| Formula | System | Method | Remark | Result |
|---|---|---|---|---|
| MgO | iron-for-magnesium substitution (Fe_{Mg}), minimum-energy configuration at every charge state | DFT-r2SCAN | the supercell may bias an open shell's anisotropy; not checked against measurements | dΔE_f/dε for (001) in-plane biaxial strain (positive in tension), q = +1, ε_F = 0 at the VBM -10 meV/%; strain derivative of the defect formation energy under uniaxial tension along [110], charge state +1, Fermi level at the VBM -5 meV/% |
| elementary step HN(CH3)2* → N(CH3)2* + H* on Si-terminated MoSi2(10-11) (hexagonal phase) | - | r2SCAN+rVV10//rev-vdW-DF2 | not checked against measurements | reaction energy with each species adsorbed separately -0.35 eV |
| gaseous MoF5(NHtBu) | name: (tert-butylamido)pentafluoromolybdenum | ωB97M-V without VV10//ωB97X-D3(BJ) | not checked against measurements | isotropic static electronic polarizability 16.3 Å3 |
| complexation equilibrium [Sb(OH)3] + H⁺ + Cl⁻ ⇌ [SbCl(OH)2] + H2O in aqueous medium | - | ωB97M-V/SMD//B3LYP-D4 with 12 explicit outer waters plus a DLPNO-CCSD(T) correction found without them | not checked against measurements, and ωB97M-V/SMD's mean absolute error on binding constants is 1.8 log units | log_10 K (25 °C) 0.4 |